gaseous Si(OMe)⁺ (singlet, cation of: methoxosilicon) was studied in ωB97X-D3(BJ), where its Si–O interatomic distance equals 1.533 Å.
monoclinic (P21/c) Hf0.5Zr0.5O2 with Se on 3.12% of the anion sites (zero pressure, one Hf16Zr16O62Se2 SQS) was studied in r2SCAN+rVV10, where its mean Hf charge state from Bader partitioning, positive for electron loss equals 2.71 e, its mean Zr charge state from Bader partitioning, positive for electron loss equals 2.65 e, its mean O charge state from Bader partitioning, positive for electron loss equals -1.35 e and its mean Se charge state from Bader partitioning, positive for electron loss equals -1.03 e.